DFT results

compound & symmetry & method & remark & result \\
\hline
tetragonal BaZnAsF (102) surface & P4/nmm & r²SCAN+rVV10 & - & specific surface energy 0.6 J/m^2 \\
monoclinic CsBSe$_{3}$ & P2$_{1}$/c & r²SCAN, averaged at 300 K, over all directions & - & mean hole effective mass m$_{h}$* 1.64 m_e \\
trigonal RbGeIO$_{6}$ & P312 & an optimally tuned hybrid with spin-orbit coupling & - & computed bandgap energy 6.3 eV \\
orthorhombic ZrPdGa$_{2}$ & Cmcm & r2SCAN & - & atomic volume 17 Å³/atom \\
4H-BaMnO$_{3}$ (10-12) surface & P6$_{3}$/mmc & r²SCAN+U & - & specific surface energy 1.2 J/m^2 \\
Zr$_{2}$SnC MAX phase (0001) surface & P6$_{3}$/mmc & r2SCAN & - & ΔE$_{ads}$(CO) at the r²SCAN level -3.245 eV \\
orthorhombic Nb$_{3}$SnH (101) surface & Ama2 & r2SCAN & - & specific surface energy 1.9 J/m^2 \\
rhombohedral Na$_{2}$BrCl (10-14) surface & R-3m & r²SCAN+rVV10 & - & ionization potential (IP) 6.5 eV \\
Zr5N6 & C2/m & r²SCAN+rVV10 & - & E$_{f}$ -1.9 eV/atom \\
antiperovskite Ca3TlN(100) surface & - & RPBE & on the Ca2N side of (100), next to Ca and N & RPBE energy barrier for dissociative chemisorption of N$_{2}$(g) 1.95 eV; DFT-RPBE transition state energy for dissociative chemisorption of N$_{2}$ 1.95 eV \\
monoclinic InGaTe (102) surface & P2$_{1}$/m & r2SCAN & - & work function φ 4.1 eV \\
monoclinic MoPt$_{5}$ & C2/m & r2SCAN & - & mass per unit volume 19.50 g/cc; energy relative to competing phases 46 meV/atom; atomization energy per atom 5.87 eV/atom; DOS at E$_{F}$ 1.12 per eV per atom \\